At the optB88-vdW//rev-vdW-DF2 level, the reaction Al(N(CH3)2)2(iPr-amd)* → Al(N(CH3)2)(iPr-amd)* + N(CH3)2* on Al-terminated θ-CuAl2(001) (iPr-amd: N,N'-diisopropylacetamidinate) (remark: the same calculation in rev-vdW-DF2 missed its lab check) shows a transition-state energy relative to the adsorbed reactant of 0.63 eV and a saddle-point energy with respect to the gaseous reactant of -1.73 eV.